r2SCAN+rVV10 predicts that CsCuP2S6 [C2] has a volume of 24.1 A^3/atom.

vdW-DF-cx gives Ca2BrClF2 [P4mm] a density of 3.56 g/cm³ and a decomposition energy ΔEd (compound minus competing phases) of 6 meV atom⁻¹.

DFT-PBE predicts that BaAc2Si2O8 [R-3m] has a ΔEf of -3.14 eV per atom.

HSE06 with spin-orbit coupling predicts that half-Heusler LiMgBi [F-43m] has a difference between the minimum direct gap and the fundamental gap (HSE06+SOC) of 0.00 eV.

DFT-r2SCAN gives ScNiAl [P-62m] (no spin) a volume of 15.7 A^3/atom.

DFT-HSE06 gives CdAs [P4₂/mnm] a calculated smallest direct band-gap energy Eg,dir of 0.52 eV.

DFT-r2SCAN gives VSiP [C2/m] a K0 of 139 GPa.

r2SCAN0 gives LiBePO₄ [R3] a ΔEf of -2.77 eV per atom.

DFT-r2SCAN gives CuSi₄P₃ [Amm2] a decomposition energy ΔEd (compound minus competing phases) of 20 meV atom⁻¹ and a density of states at the Fermi level of 0.05 per eV per atom.

r2SCAN+U predicts that KNa₂CrO₄ [I4̄2m] has a volume of 14.8 A^3/atom.

the learned potential PET-MAD, at its own relaxed structure and not DFT's gives KAcO₂ [I4₁/amd] a V (MLIP-relaxed) of 19.55 A^3/atom, a MLIP formation energy of the MLIP-relaxed structure of -2.717 eV per atom and an energy above hull after MLIP-only relaxation of 44 meV atom⁻¹.

HSEsol gives ordered Mg₀.₇₅Cd₀.₂₅S [P4̄3m] a volume of 22.9 A^3/atom.

r2SCAN+U predicts that Na3TiCl6 [P21/c] has a ΔEf of -2.01 eV per atom.

r2SCAN+rVV10 gives NpTiO₅ [P222₁] a volume of 13.1 A^3/atom.

DFT-r2SCAN predicts that EuAu₂Al₂ [P4/nmm] has a magnetization M of 0.00 μB per atom.

r2SCAN+rVV10 predicts that MgTeO₃ [P6₃22] has a volume of 14.6 A^3/atom.

DFT-r2SCAN predicts that KSnAs [P6₃mc] has a calculated smallest direct band-gap energy Eg,dir of 0.89 eV.

DFT-r2SCAN gives NaLiO [P6̄2m] a volume of 9.9 A^3/atom.

DFT-r2SCAN gives WFeP₂ [P2₁/m] a magnetization M of 0.00 μB per atom.

DFT-HSE06 predicts that BaLu₂F₈ [C2/m] has a ΔEf of -4.21 eV per atom.

DFT-HSE06 predicts that Be4In5Ir3S16 [P-1] has a calculated smallest direct band-gap energy Eg,dir of 2.23 eV, a calculated band gap with SOC of 2.20 eV and a density of 5.37 g/cm³.

DFT-r2SCAN predicts that MgIn₂SiP₄ [I4̄2m] has a calculated bandgap energy of 2.02 eV.

DFT-r2SCAN predicts that KCa₃OsO₆ [R3̄c] has a density of 5.05 g/cm³, a decomposition energy ΔEd (compound minus competing phases) of 82 meV atom⁻¹ and a cohesive energy of the solid of 5.30 eV per atom.

DFT-PBE predicts that ordered PbI₁.₅Cl₀.₅ [R3] has a density of 3.61 g/cm³, a decomposition energy ΔEd (compound minus competing phases) of 20 meV atom⁻¹ and a cohesive energy of the solid of 2.66 eV per atom.